Relaxed structures from a DFT study of interstitial O near the interface of SiO2 on 4H-SiC(1-100)

They can include metastable forms and reference structures, such as a clean host or a free molecule. Learned potentials proposed many of the starting structures, and made any amorphous part.

A periodic cell (C80H4O70Si112), relaxed in r2SCAN:
266
Lattice="12.3112 0 0 0 10.0772 0 -0.1149 0.7693 25.09" pbc="T T T"
Si 4.554 5.317 0.166
C 1.446 7.209 0.228
C 4.61 7.232 0.189
H 3.02 10.066 0.185
Si 1.466 5.319 0.304
C 10.637 7.054 0.338
Si 10.699 5.156 0.357
O 7.656 7.518 0.621
C 6.101 4.596 1.006
Si 6.079 2.715 1.147
Si 3.014 2.828 1.127
C 9.122 4.547 1.129
Si 3.019 7.8 1.136
Si 12.278 2.687 1.161
C 12.28 4.575 1.167
C 3.031 4.72 1.178
Si 12.232 7.784 1.174
Si 6.058 7.863 1.198
C 3.019 9.668 1.21
C 6.126 9.71 1.216
C 9.191 9.723 1.229
C 12.212 9.665 1.202
Si 9.178 2.717 1.251
Si 9.224 7.877 1.26
Si 1.477 0.229 2.049
C 1.511 2.124 2.032
C 4.529 2.145 2.02
Si 7.642 0.239 2.128
Si 10.726 0.237 2.128
Si 4.553 0.257 2.053
C 7.616 2.117 2.084
C 10.741 2.117 2.093
Si 6.108 5.244 2.853
Si 9.154 5.236 2.896
Si 12.264 5.231 2.947
Si 3.03 5.284 2.944
C 12.258 7.133 2.94
C 3.026 7.173 2.928
C 6.101 7.151 2.918
C 9.191 7.147 2.958
Si 1.496 2.74 3.821
Si 4.553 2.748 3.809
Si 7.635 2.742 3.84
Si 10.729 2.742 3.849
C 1.495 4.629 3.841
C 4.576 4.635 3.798
C 7.629 4.631 3.804
C 10.707 4.628 3.817
Si 1.487 7.779 3.829
Si 4.561 7.784 3.823
Si 7.643 7.768 3.842
C 1.479 9.668 3.832
C 4.568 9.675 3.828
Si 10.734 7.763 3.856
C 7.65 9.655 3.872
C 10.723 9.653 3.875
Si 3.023 0.217 4.717
Si 6.101 0.219 4.728
Si 12.265 0.216 4.741
C 3.025 2.113 4.709
C 6.095 2.113 4.701
C 9.185 2.111 4.727
C 12.267 2.114 4.723
Si 9.189 0.214 4.753
Si 1.49 5.253 5.619
Si 4.575 5.254 5.584
Si 7.644 5.253 5.591
Si 10.721 5.252 5.6
C 1.491 7.148 5.613
C 7.653 7.144 5.608
C 10.731 7.142 5.623
C 4.572 7.15 5.598
Si 3.025 2.731 6.481
Si 6.108 2.73 6.47
Si 9.193 2.731 6.503
Si 12.262 2.733 6.496
C 3.038 4.621 6.496
C 6.105 4.617 6.47
C 9.189 4.62 6.488
C 12.253 4.622 6.503
Si 3.035 7.767 6.5
Si 6.115 7.77 6.489
Si 9.194 7.769 6.506
Si 12.266 7.767 6.516
C 3.027 9.656 6.494
C 6.114 9.657 6.496
C 9.198 9.657 6.519
C 12.266 9.655 6.513
C 4.572 2.1 7.337
C 1.481 2.103 7.37
C 7.648 2.103 7.364
C 10.735 2.111 7.407
Si 1.49 10.286 7.392
Si 4.571 10.282 7.37
Si 7.656 10.286 7.387
Si 10.737 10.289 7.412
Si 6.11 5.244 8.242
Si 3.042 5.242 8.287
Si 9.196 5.247 8.271
Si 12.25 5.246 8.289
C 3.046 7.137 8.283
C 6.132 7.136 8.254
C 9.2 7.141 8.279
C 12.262 7.138 8.299
Si 1.475 2.715 9.14
Si 4.58 2.721 9.092
Si 7.651 2.724 9.134
C 7.644 4.612 9.105
C 4.583 9.633 9.135
Si 10.739 2.73 9.198
C 1.48 4.605 9.155
C 4.597 4.61 9.173
C 10.716 4.622 9.217
Si 4.609 7.749 9.153
Si 1.501 7.76 9.169
Si 7.664 7.765 9.162
Si 10.721 7.766 9.195
C 1.489 9.647 9.17
C 7.668 9.65 9.158
C 10.745 9.655 9.19
C 3.04 2.062 9.925
C 6.097 2.084 9.97
C 9.184 2.094 10.033
Si 3.049 10.242 10.024
Si 6.118 10.277 10.01
C -0.027 2.112 10.12
Si -0.033 10.286 10.101
Si 9.205 10.288 10.062
Si 1.48 5.247 10.924
Si 7.641 5.246 10.854
C 1.511 7.138 10.946
C 4.657 7.124 10.936
C 7.674 7.144 10.943
Si 4.641 5.23 10.989
Si 10.713 5.269 11.026
C 10.707 7.162 11
Si 3.027 2.709 11.624
Si 6.059 2.683 11.725
Si 9.202 2.693 11.807
C 3.03 4.597 11.753
C 9.116 4.57 11.783
Si 3.105 7.708 11.786
Si -0.037 7.774 11.824
Si 6.167 7.808 11.839
C 3.067 9.578 11.806
C 6.131 9.682 11.777
Si -0.023 2.763 11.939
C 6.201 4.557 11.866
C -0.046 4.658 11.925
Si 9.172 7.826 11.879
C -0.024 9.636 11.9
C 9.214 9.703 11.852
C 4.507 2.096 12.6
C 7.596 2.117 12.645
C 1.603 2.057 12.663
C 10.727 2.095 12.73
Si 1.565 10.228 12.71
Si 4.585 10.283 12.666
Si 7.642 10.327 12.695
Si 10.757 10.298 12.808
O 8.693 4.946 13.157
O 3.287 6.934 13.238
O 12.227 7.106 13.323
Si 7.15 4.451 13.529
Si 2.995 5.342 13.46
O 6.379 7.485 13.463
O 8.977 7.556 13.507
Si 0.086 5.506 13.607
H 10.658 2.488 13.755
O 7.299 2.838 13.896
O 2.114 2.536 13.962
Si 3.76 2.776 14.136
H 4.622 9.824 14.07
O 1.566 5.26 14.197
O 1.741 9.724 14.243
O 7.606 9.7 14.206
O 4.005 4.403 14.335
Si 7.657 8.067 14.339
O 10.83 9.825 14.378
O 11.391 5.037 14.77
O 6.651 5.122 14.871
O 4.197 2.054 15.487
O 2.815 7.713 15.736
Si 1.781 8.971 15.674
O 7.668 7.741 15.922
O 0.258 8.476 15.942
Si 11.206 9.361 15.891
Si 11.361 4.619 16.33
O 11.063 3.027 16.409
Si 6.122 5.129 16.394
O 5.092 6.377 16.47
O 9.986 8.582 16.572
O 11.523 0.544 16.836
Si 4.007 7.5 16.829
O 2.29 10.044 16.791
Si 4.213 2.806 16.921
O 5.51 3.74 16.952
O 10.138 5.391 17.019
O 2.987 3.848 17.088
O 0.465 4.88 17.112
O 4.647 9 17.082
Si 8.547 8.245 17.226
O 7.434 5.215 17.283
Si 11.744 1.986 17.446
O 0.989 2.373 17.658
Si 3.615 10.11 17.74
Si 1.556 3.886 17.814
O 4.183 1.542 17.938
Si 8.843 5.44 17.983
O 7.819 9.517 17.956
O 3.273 7.08 18.218
O 8.74 7.047 18.339
O 11.109 2.153 18.914
O 8.995 4.226 19.061
O 3.267 9.545 19.223
O 1.82 4.279 19.357
O 9.732 9.732 19.524
Si 8.131 10.074 19.474
Si 3.475 7.963 19.566
O 7.967 1.65 19.698
O 5 7.717 20.022
O 11.999 8.192 20.121
Si 8.618 3.108 20.212
Si 11.343 2.131 20.518
O 7.196 9.179 20.506
O 2.32 7.517 20.587
Si 10.884 9.304 20.576
Si 1.238 4.332 20.863
O 0.215 3.092 21.044
O 0.463 5.755 21.029
Si 0.773 7.349 21.02
O 11.651 10.682 20.98
O 9.931 2.686 21.074
Si 6.206 7.976 21.076
O 7.747 4.019 21.243
O 6.93 6.535 21.305
O 9.983 8.682 21.736
O 2.465 4.153 21.941
Si 7.827 5.413 22.083
O 9.293 6.174 22.261
O 5.415 8.341 22.435
O 0.628 7.955 22.507
Si 9.492 7.687 22.861
O 2.936 8.985 23.161
O 8.017 8.155 23.407
Si 2.751 4.544 23.486
O 7.398 4.966 23.59
Si 1.391 8.817 23.631
Si 4.494 8.916 23.604
O 4.09 5.472 23.745
O 0.749 10.329 23.69
O 4.99 10.478 23.741
O 10.472 0.849 23.901
O 7.64 0.872 23.922
O 1.454 5.45 23.892
H 10.664 5.494 24.044
O 10.601 8.062 24.007
C 7.417 7.448 24.447
Si 6.155 1.119 24.587
Si 11.963 1.058 24.571
Si 9.066 1.222 24.628
O 2.86 3.302 24.57
O 5.934 2.723 24.77
O 12.186 2.678 24.773
O 9.088 2.837 24.839
Si 7.517 5.765 25.025

A periodic cell (C80H4O70Si112, charge -1, net moment 1 μB), relaxed in r2SCAN:
266
Lattice="12.3112 0 0 0 10.0772 0 -0.1149 0.7693 25.09" pbc="T T T"
C 7.978 6.945 0.077
Si 7.624 5.09 0.167
Si 4.498 5.285 0.193
C 4.5 7.145 0.193
C 1.457 7.182 0.248
H 3.04 10.02 0.199
Si 1.468 5.296 0.316
Si 10.734 5.13 0.386
C 10.763 7.021 0.369
Si 6.07 7.898 0.886
C 6.067 4.56 1.036
Si 6.088 2.652 1.105
Si 3.007 2.783 1.135
Si 3.027 7.751 1.139
Si 12.285 2.647 1.177
C 9.148 4.534 1.165
C 12.292 4.532 1.188
C 3.007 4.662 1.2
Si 9.23 7.801 1.187
Si 12.283 7.765 1.202
C 3.022 9.627 1.226
C 12.213 9.639 1.211
C 9.164 9.678 1.173
Si 9.184 2.694 1.257
C 6.116 9.739 1.255
C 4.528 2.121 2.016
Si 1.485 0.193 2.053
Si 4.563 0.231 2.053
Si 7.629 0.212 2.102
Si 10.703 0.193 2.104
C 1.511 2.083 2.051
C 7.633 2.1 2.085
C 10.74 2.083 2.102
Si 6.109 5.238 2.848
C 6.154 7.132 2.806
Si 9.169 5.223 2.926
C 3.032 7.141 2.94
C 9.205 7.122 2.931
Si 12.277 5.205 2.959
Si 3.034 5.256 2.951
C 12.278 7.107 2.962
Si 1.503 2.709 3.826
Si 4.563 2.725 3.794
Si 7.642 2.719 3.831
C 4.583 4.614 3.804
C 7.634 4.607 3.808
C 10.719 4.599 3.83
Si 7.643 7.747 3.785
Si 10.738 7.74 3.839
Si 1.507 7.752 3.839
Si 4.606 7.761 3.756
C 1.485 9.64 3.841
C 4.573 9.649 3.832
Si 10.733 2.71 3.852
C 1.501 4.599 3.856
C 7.662 9.633 3.861
C 10.722 9.627 3.865
Si 3.036 0.189 4.712
Si 6.112 0.194 4.709
Si 9.189 0.188 4.742
Si 12.267 0.19 4.73
C 3.036 2.088 4.711
C 6.103 2.09 4.697
C 9.19 2.088 4.732
C 12.272 2.087 4.729
Si 1.498 5.232 5.622
Si 4.585 5.238 5.575
Si 7.648 5.237 5.583
Si 10.728 5.232 5.603
C 1.501 7.126 5.625
C 4.595 7.133 5.568
C 7.662 7.128 5.583
C 10.736 7.123 5.617
Si 3.035 2.713 6.474
Si 6.115 2.711 6.459
Si 9.198 2.713 6.498
Si 12.267 2.713 6.494
C 3.048 4.603 6.5
C 6.112 4.599 6.47
C 9.194 4.603 6.491
C 12.26 4.602 6.51
Si 3.055 7.748 6.481
Si 12.271 7.748 6.509
Si 6.128 7.753 6.467
Si 9.195 7.751 6.49
C 3.034 9.637 6.496
C 6.123 9.64 6.49
C 9.204 9.639 6.517
C 12.269 9.636 6.511
C 4.58 2.084 7.336
C 1.489 2.086 7.37
C 7.653 2.087 7.364
C 10.74 2.095 7.409
Si 1.497 10.268 7.383
Si 4.581 10.265 7.359
Si 7.661 10.27 7.377
Si 10.74 10.272 7.404
Si 6.116 5.231 8.234
C 6.139 7.123 8.246
Si 3.05 5.229 8.283
Si 9.2 5.234 8.266
Si 12.255 5.231 8.287
C 3.058 7.123 8.276
C 9.204 7.128 8.275
C 12.266 7.124 8.299
Si 1.481 2.703 9.134
Si 4.587 2.709 9.085
Si 7.656 2.713 9.127
C 7.649 4.601 9.106
Si 4.618 7.737 9.144
C 4.59 9.621 9.132
Si 10.744 2.719 9.193
C 1.485 4.594 9.157
C 4.604 4.599 9.174
C 10.72 4.611 9.22
Si 1.508 7.748 9.158
Si 7.668 7.753 9.155
Si 10.724 7.754 9.19
C 1.494 9.635 9.167
C 7.673 9.639 9.155
C 10.749 9.643 9.188
C 3.046 2.052 9.922
C 6.103 2.075 9.969
C 9.188 2.084 10.031
Si 3.054 10.232 10.015
Si 6.122 10.268 10.003
C -0.021 2.103 10.119
Si -0.029 10.276 10.094
Si 9.209 10.278 10.055
Si 1.482 5.24 10.921
Si 7.644 5.239 10.85
C 1.515 7.131 10.94
C 4.662 7.118 10.934
C 7.677 7.138 10.944
Si 4.645 5.224 10.983
Si 10.715 5.263 11.024
C 10.708 7.156 11.003
Si 3.033 2.704 11.616
Si 6.064 2.679 11.719
Si 9.205 2.689 11.801
C 3.032 4.591 11.75
C 9.119 4.565 11.781
Si 3.108 7.701 11.779
Si -0.033 7.768 11.818
Si 6.17 7.804 11.838
C 3.069 9.572 11.804
C 6.134 9.678 11.773
C 9.217 9.698 11.849
Si -0.02 2.76 11.933
C 6.205 4.553 11.866
C -0.046 4.655 11.933
Si 9.173 7.82 11.882
C -0.022 9.631 11.895
C 4.511 2.092 12.596
C 7.599 2.117 12.64
C 1.608 2.057 12.655
C 10.73 2.093 12.726
Si 1.565 10.231 12.698
Si 4.588 10.279 12.661
Si 7.644 10.329 12.684
Si 10.759 10.296 12.801
O 8.698 4.944 13.155
O 3.287 6.926 13.231
O 12.239 7.108 13.322
Si 7.155 4.449 13.527
Si 2.993 5.336 13.455
O 6.38 7.494 13.469
O 8.973 7.562 13.515
Si 0.085 5.509 13.616
H 10.661 2.484 13.75
O 7.305 2.836 13.894
O 2.119 2.532 13.956
Si 3.765 2.776 14.129
H 4.623 9.824 14.066
O 1.566 5.253 14.2
O 7.607 9.717 14.2
O 1.724 9.755 14.24
O 4.009 4.403 14.329
Si 7.654 8.086 14.345
O 10.828 9.836 14.376
O 11.387 5.077 14.797
O 6.665 5.123 14.874
O 4.208 2.067 15.485
O 2.81 7.751 15.693
Si 1.775 9.006 15.669
O 7.657 7.798 15.936
Si 11.2 9.399 15.898
O 0.253 8.517 15.958
O 11.033 3.075 16.438
Si 11.341 4.665 16.361
Si 6.116 5.158 16.39
O 5.077 6.4 16.434
O 9.98 8.625 16.583
O 11.507 0.595 16.829
Si 3.993 7.526 16.794
O 2.294 10.075 16.786
Si 4.207 2.826 16.917
O 5.495 3.775 16.955
O 4.647 9.02 17.048
O 2.962 3.846 17.074
O 0.454 4.913 17.133
O 10.122 5.436 17.064
Si 8.532 8.328 17.238
O 7.417 5.269 17.293
Si 11.707 2.026 17.473
O 0.95 2.408 17.7
Si 3.626 10.128 17.73
Si 1.545 3.914 17.831
O 4.193 1.561 17.931
O 7.84 9.633 17.947
Si 8.813 5.516 18.015
O 3.218 7.11 18.157
O 8.704 7.126 18.349
O 11.048 2.175 18.931
O 8.935 4.339 19.135
O 3.294 9.556 19.207
O 1.842 4.318 19.362
Si 3.463 7.962 19.525
Si 8.095 10.185 19.491
O 9.676 9.781 19.603
O 7.948 1.766 19.752
O 5.014 7.655 19.876
O 11.902 8.221 20.227
Si 8.586 3.229 20.306
O 7.101 9.295 20.45
Si 11.308 2.184 20.536
O 2.278 7.549 20.521
Si 10.816 9.365 20.677
Si 1.242 4.363 20.867
O 11.608 0.666 21.019
O 0.206 3.13 21.01
O 0.458 5.781 21.021
Si 0.756 7.379 21.041
Si 6.124 8.07 20.999
O 9.923 2.785 21.112
O 6.973 6.716 21.333
O 7.772 4.168 21.379
O 2.453 4.151 21.946
O 9.89 8.84 21.879
Si 7.852 5.615 22.145
O 9.355 6.302 22.249
O 5.205 8.465 22.228
O 0.675 7.95 22.532
Si 9.593 7.745 22.986
O 2.963 9.004 23.204
Si 2.739 4.503 23.505
Si 4.588 9.051 23.626
O 7.398 5.387 23.692
Si 1.448 8.817 23.657
O 0.752 10.312 23.701
O 4.727 10.747 23.678
O 7.675 1.017 23.796
O 4.089 5.398 23.773
O 10.484 0.857 23.895
O 1.447 5.424 23.904
O 8.243 8.047 23.857
O 10.797 8.044 24.044
H 10.648 5.473 24.068
O 6.226 9.191 24.341
Si 6.132 0.981 24.503
Si 11.968 1.033 24.576
Si 9.054 1.25 24.58
O 2.815 3.259 24.583
O 5.993 2.672 24.757
O 12.196 2.655 24.787
O 9.14 2.865 24.837

A periodic cell (C80H4O70Si112), relaxed in r2SCAN:
266
Lattice="12.3112 0 0 0 10.0772 0 -0.1149 0.7693 25.09" pbc="T T T"
Si 7.72 5.098 0.103
Si 4.494 5.341 0.189
C 1.422 7.207 0.22
C 4.415 7.243 0.204
H 2.971 10.068 0.194
Si 1.452 5.32 0.308
Si 10.745 5.126 0.386
C 10.8 7.008 0.356
C 6.097 4.647 1
Si 6.072 2.735 1.123
Si 2.988 2.829 1.126
Si 2.933 7.806 1.143
Si 9.269 7.778 1.119
Si 9.17 2.684 1.238
Si 12.266 2.656 1.166
C 9.164 4.517 1.158
C 12.296 4.538 1.186
C 3.005 4.712 1.191
Si 12.263 7.771 1.2
Si 5.861 7.905 1.161
C 12.189 9.649 1.203
C 2.978 9.677 1.222
C 6.059 9.745 1.227
C 9.143 9.664 1.185
C 1.495 2.113 2.04
C 4.512 2.175 2.01
Si 1.444 0.227 2.059
Si 7.608 0.211 2.102
Si 10.681 0.196 2.106
Si 4.511 0.287 2.059
C 7.601 2.109 2.067
C 10.72 2.083 2.087
Si 9.155 5.226 2.912
Si 6.088 5.259 2.852
C 9.171 7.126 2.892
C 2.993 7.175 2.936
C 6.082 7.162 2.869
Si 12.259 5.219 2.957
Si 3.008 5.286 2.953
C 12.255 7.121 2.958
Si 1.477 2.734 3.824
Si 7.616 2.735 3.826
Si 10.709 2.723 3.842
Si 4.535 2.756 3.804
C 4.561 4.644 3.798
C 7.611 4.628 3.795
C 10.699 4.612 3.821
Si 10.705 7.749 3.828
Si 1.468 7.776 3.849
Si 4.537 7.792 3.811
Si 7.631 7.767 3.788
C 1.454 9.664 3.839
C 4.539 9.683 3.826
C 1.483 4.622 3.853
C 10.694 9.637 3.862
C 7.628 9.651 3.853
Si 3 0.219 4.719
Si 6.082 0.218 4.716
Si 9.164 0.206 4.74
Si 12.237 0.208 4.734
C 3.009 2.114 4.707
C 6.077 2.113 4.691
C 9.163 2.105 4.72
C 12.246 2.105 4.72
Si 10.706 5.246 5.6
Si 1.474 5.252 5.625
Si 4.559 5.259 5.583
Si 7.627 5.253 5.581
C 1.474 7.146 5.626
C 7.637 7.145 5.573
C 10.707 7.137 5.605
C 4.557 7.155 5.587
Si 3.009 2.733 6.479
Si 6.091 2.731 6.462
Si 9.174 2.73 6.495
Si 12.242 2.731 6.492
C 3.024 4.623 6.498
C 6.09 4.62 6.464
C 9.171 4.619 6.482
C 12.237 4.62 6.504
Si 3.02 7.77 6.499
Si 6.104 7.773 6.472
Si 9.172 7.767 6.489
Si 12.241 7.766 6.51
C 3.007 9.658 6.495
C 6.096 9.659 6.487
C 9.177 9.655 6.51
C 12.242 9.654 6.509
C 4.556 2.103 7.332
C 1.463 2.105 7.366
C 7.63 2.104 7.358
C 10.715 2.111 7.402
Si 1.469 10.287 7.388
Si 4.555 10.285 7.364
Si 7.637 10.288 7.379
Si 10.715 10.289 7.406
Si 6.095 5.248 8.236
C 6.118 7.141 8.243
Si 3.028 5.247 8.287
Si 12.233 5.248 8.287
Si 9.18 5.25 8.265
C 3.033 7.141 8.281
C 9.181 7.144 8.268
C 12.242 7.141 8.294
Si 1.458 2.72 9.136
Si 4.565 2.726 9.087
Si 7.635 2.728 9.127
C 7.628 4.616 9.1
Si 4.597 7.754 9.148
C 4.568 9.638 9.131
Si 10.722 2.734 9.193
C 1.463 4.61 9.153
C 4.583 4.616 9.171
C 10.7 4.626 9.213
Si 1.484 7.765 9.162
Si 7.648 7.77 9.157
Si 10.701 7.77 9.19
C 1.47 9.652 9.166
C 7.652 9.655 9.152
C 10.727 9.659 9.186
C 3.024 2.068 9.919
C 6.082 2.09 9.964
C 9.168 2.098 10.027
Si 3.032 10.248 10.018
Si 6.102 10.283 10.004
C -0.043 2.119 10.118
Si 9.188 10.293 10.058
Si 12.26 10.292 10.097
Si 7.627 5.254 10.848
Si 1.463 5.255 10.921
C 1.496 7.146 10.939
C 4.644 7.133 10.934
C 7.659 7.152 10.942
Si 4.628 5.239 10.985
Si 10.698 5.277 11.021
C 10.689 7.17 10.999
Si 3.012 2.718 11.618
Si 6.046 2.693 11.717
C 3.014 4.606 11.748
Si 9.188 2.701 11.799
C 9.104 4.577 11.773
Si 3.089 7.716 11.781
Si -0.052 7.784 11.817
Si 6.153 7.818 11.842
C 3.051 9.587 11.802
C 6.116 9.691 11.772
C 9.199 9.711 11.85
Si -0.038 2.773 11.938
C 6.189 4.567 11.862
C 12.248 4.668 11.928
Si 9.155 7.834 11.883
C -0.04 9.646 11.897
C 4.494 2.106 12.589
C 7.582 2.13 12.636
C 1.592 2.067 12.662
C 10.711 2.105 12.727
Si 1.55 10.238 12.707
Si 4.57 10.293 12.66
Si 7.627 10.341 12.687
Si 10.741 10.308 12.806
O 8.687 4.957 13.145
O 3.267 6.945 13.234
O 12.223 7.124 13.318
Si 7.146 4.462 13.522
Si 2.979 5.352 13.455
O 6.366 7.508 13.472
O 8.958 7.574 13.515
Si 0.071 5.525 13.61
H 10.638 2.499 13.751
O 7.29 2.85 13.889
O 2.109 2.544 13.96
Si 3.756 2.79 14.124
H 4.605 9.838 14.064
O 1.551 5.265 14.196
O 1.724 9.737 14.241
O 7.591 9.729 14.203
O 4 4.418 14.322
Si 7.642 8.098 14.35
O 10.815 9.84 14.379
O 11.373 5.094 14.787
O 6.671 5.141 14.869
O 4.216 2.077 15.473
O 2.8 7.737 15.746
Si 1.768 8.998 15.679
O 7.654 7.808 15.944
Si 11.193 9.401 15.899
O 0.243 8.511 15.958
Si 11.351 4.671 16.346
O 11.057 3.078 16.404
Si 6.13 5.166 16.386
O 5.103 6.418 16.425
O 9.969 8.647 16.602
O 11.522 0.596 16.824
Si 4.023 7.538 16.807
O 2.288 10.077 16.788
Si 4.217 2.842 16.901
O 5.507 3.784 16.948
O 2.977 3.871 17.039
O 4.655 9.045 17.041
O 0.464 4.923 17.119
O 10.136 5.433 17.063
O 7.433 5.264 17.289
Si 8.528 8.316 17.254
Si 11.732 2.036 17.442
O 0.976 2.415 17.669
Si 3.627 10.148 17.718
Si 1.564 3.923 17.799
O 4.186 1.582 17.923
Si 8.829 5.502 18.011
O 7.814 9.588 18.009
O 3.344 7.108 18.218
O 8.719 7.11 18.356
O 11.077 2.208 18.902
O 8.958 4.315 19.122
O 3.309 9.58 19.206
O 1.879 4.317 19.333
Si 8.129 10.161 19.527
Si 3.522 8.003 19.559
O 9.722 9.789 19.582
O 7.973 1.739 19.765
O 5.036 7.772 20.061
O 12.026 8.253 20.075
Si 8.629 3.198 20.286
Si 11.358 2.191 20.499
O 2.349 7.552 20.552
O 7.183 9.297 20.574
Si 10.927 9.364 20.575
Si 1.27 4.379 20.828
O 11.696 0.669 20.949
O 0.243 3.145 20.996
O 0.484 5.798 20.962
Si 0.799 7.389 20.963
O 9.967 2.753 21.097
Si 6.228 8.058 21.121
O 7.063 6.677 21.317
O 7.816 4.121 21.37
O 10.102 8.747 21.793
O 2.474 4.196 21.93
Si 7.948 5.569 22.117
O 9.471 6.216 22.199
O 0.646 7.965 22.454
O 5.437 8.328 22.508
Si 9.761 7.675 22.899
O 2.902 9.002 23.115
Si 2.736 4.559 23.485
Si 1.364 8.812 23.615
Si 4.438 8.929 23.62
O 7.474 5.321 23.658
O 8.385 8.065 23.656
O 0.722 10.323 23.681
O 4.929 10.494 23.749
O 4.074 5.484 23.764
O 10.443 0.826 23.893
O 7.593 0.874 23.897
O 1.435 5.46 23.892
O 10.914 7.983 24.019
H 10.647 5.444 24.075
Si 11.933 1.036 24.568
Si 6.114 1.122 24.583
Si 9.025 1.198 24.605
O 2.834 3.313 24.567
O 5.925 2.743 24.746
O 12.164 2.657 24.774
O 9.06 2.82 24.821
C 7.955 7.747 24.976
O 6.703 8.309 24.995
